Calculated properties

According to HSE06 on r²SCAN geometries, a Ga atom (bonded to 5 O at 1.86 to 2.20 Å) in amorphous InGaO_x (In/Ga = 1/5) (pristine structure from quench run 4) (remark: such values missed their lab check; a learned potential made the glass) has a NQCC C_Q for Ga-71 of -27.9 MHz. According to LAK on r²SCAN geometries, a Ga atom (bonded to 4 O; 2.24 Å from the defect) at interstitial H (charge -1; as H on metal; nearest metals Ga at 1.7 Å, Zn at 1.8 Å, Ga at 2.2 Å, Zn at 3.0 Å and Ga at 3.1 Å) in amorphous GaZnO_x (Ga/Zn = 2/1) (remark: such values missed their lab check; a learned potential made the glass; usually not the lowest form at this charge) has a NQCC C_Q for Ga-71 of -14.2 MHz. At the LAK on r²SCAN geometries level, a Ga atom (bonded to 4 O; 3.74 Å from the defect) at interstitial H (charge +1; as a hydroxyl; nearest metals Zn at 2.3 Å, Ga at 2.6 Å, Ga at 2.6 Å, Zn at 2.6 Å and Zn at 2.7 Å) in amorphous GaZnO_x (Ga/Zn = 1/1) (remark: such values missed their lab check; a learned potential made the glass) shows a NQCC C_Q for Ga-71 of 14.7 MHz. At the HSE06 on r²SCAN geometries level, a Ga atom (bonded to 5 O at 1.85 to 2.28 Å) in amorphous InGaO_x (In/Ga = 1/1) (pristine structure from quench run 6) (remark: such values missed their lab check; a learned potential made the glass) shows a NQCC C_Q for Ga-71 of 12.6 MHz. At the LAK on r²SCAN geometries level, a Ga atom (bonded to 4 O; 2.55 Å from the defect) at interstitial H (charge -1; as H on metal; nearest metals Zn at 1.6 Å, Zn at 1.8 Å, Ga at 2.5 Å, Zn at 3.1 Å and In at 3.2 Å) in non-crystalline In–Ga–Zn oxide with [In]:[Ga]:[Zn] = 1:3:6 (remark: such values missed their lab check; a learned potential made the glass; usually not the lowest form at this charge) shows a NQCC C_Q for Ga-71 of -19.8 MHz. At the r2SCAN meta-GGA level, a Ga atom (bonded to 5 O; 3.12 Å from the defect) at interstitial H (charge -1; as H on metal; nearest metals Ga at 1.6 Å, In at 2.1 Å, Ga at 2.8 Å, Ga at 2.8 Å and Ga at 2.8 Å) in amorphous InGaO_x (In/Ga = 1/2) (remark: such values missed their lab check; a learned potential made the glass; usually not the lowest form at this charge) shows a NQCC C_Q for Ga-71 of 10.9 MHz and an EFG asymmetry parameter η of 0.63. According to HSE06 on r²SCAN geometries, a Ga atom (bonded to 4 O; to 5 O without the defect; 3.74 Å from the defect) at an O vacancy holding two H (charge +2; as one H on metal and a hydroxyl; the missing O was bonded to 3 Ga; nearest metals Ga at 1.6 Å, Ga at 2.6 Å, Ga at 3.0 Å, Ga at 3.3 Å and Ga at 3.3 Å) in amorphous GaZnO_x (Ga/Zn = 5/1) (remark: such values missed their lab check; a learned potential made the glass; the sign means little, as η is near 1) has a NQCC C_Q for Ga-71 of -13.2 MHz. According to HSE06 on r²SCAN geometries, a Ga atom (bonded to 4 O at 1.81 to 1.86 Å) in non-crystalline In–Ga–Zn oxide with [In]:[Ga]:[Zn] = 1:4:1 (pristine structure from quench run 8) (remark: such values missed their lab check; a learned potential made the glass) has a NQCC C_Q for Ga-71 of 18.6 MHz. According to HSE06 on r²SCAN geometries, a Ga atom (bonded to 4 O; 3.67 Å from the defect) at an O vacancy (charge +2; the missing O was bonded to 3 Ga; nearest metals Ga at 2.1 Å, Ga at 2.1 Å, Ga at 2.2 Å, Ga at 3.1 Å and Ga at 3.1 Å) in Ga2O3 in the amorphous phase (remark: such values missed their lab check; a learned potential made the glass) has a NQCC C_Q for Ga-71 of -25.7 MHz. At the LAK on r²SCAN geometries level, a Ga atom (bonded to 4 O; 3.44 Å from the defect) at an O vacancy holding one H (charge -1; as H on metal; the missing O was bonded to 1 In and 2 Ga; nearest metals Ga at 1.7 Å, Ga at 2.1 Å, Ga at 2.5 Å, In at 3.2 Å and In at 3.4 Å) in amorphous In-Ga-Zn oxide (In:Ga:Zn = 1:2:1) (remark: such values missed their lab check; a learned potential made the glass; metals trap two of the electrons, and in HSE06 such forms are almost never as stable as charge +1; includes a lasting rearrangement of the glass) shows a NQCC C_Q for Ga-71 of -16.8 MHz. At the LAK on r²SCAN geometries level, a Ga atom (with a share of the trapped electrons; neighbours O at 1.83, 1.86 and 1.94 Å; nearest metal Ga at 2.39 Å; 1.69 Å from the defect) at an O vacancy (charge 0; the missing O was bonded to 2 Ga and 1 Zn; nearest metals Ga at 1.7 Å, Ga at 1.7 Å, Zn at 2.8 Å, Ga at 3.2 Å and Ga at 3.3 Å) in amorphous In-Ga-Zn oxide (In:Ga:Zn = 1:3:2) (remark: such values missed their lab check; a learned potential made the glass; the sign means little, as η is near 1) shows a NQCC C_Q for Ga-71 of 18.4 MHz and an EFG asymmetry parameter η of 0.98. At the HSE06 on r²SCAN geometries level, a Ga atom (bonded to 4 O; 3.66 Å from the defect) at interstitial H (charge +1; as a hydroxyl; nearest metals Zn at 2.4 Å, Ga at 2.5 Å, Zn at 2.5 Å, In at 2.9 Å and In at 3.1 Å) in non-crystalline In–Ga–Zn oxide with [In]:[Ga]:[Zn] = 3:2:1 (remark: such values missed their lab check; a learned potential made the glass; the sign means little, as η is near 1) shows a NQCC C_Q for Ga-71 of -11.0 MHz. According to LAK on r²SCAN geometries, a Ga atom (bonded to 4 O; 2.15 Å from the defect) at an O vacancy (charge +2; the missing O was bonded to 3 Ga; nearest metals Ga at 2.2 Å, Ga at 2.5 Å, Ga at 2.6 Å, Ga at 2.8 Å and Ga at 3.1 Å) in amorphous InGaO_x (In/Ga = 2/1) (remark: such values missed their lab check; a learned potential made the glass; the structure isn't a minimum in HSE06) has a NQCC C_Q for Ga-71 of -15.1 MHz. According to r2SCAN meta-GGA, a Ga atom (bonded to 4 O; 2.78 Å from the defect) at interstitial H (charge -1; as a hydroxyl; nearest metals Zn at 2.3 Å, Zn at 2.4 Å, In at 2.5 Å, Zn at 2.7 Å and Ga at 2.8 Å) in non-crystalline In–Ga–Zn oxide with [In]:[Ga]:[Zn] = 5:1:3 (remark: such values missed their lab check; a learned potential made the glass; the structure isn't a minimum in HSE06; it may ionize in a larger cell; metals trap two of the electrons, and in HSE06 such forms are almost never as stable as charge +1; includes a lasting rearrangement of the glass) has a NQCC C_Q for Ga-71 of 8.0 MHz and an EFG asymmetry parameter η of 0.47.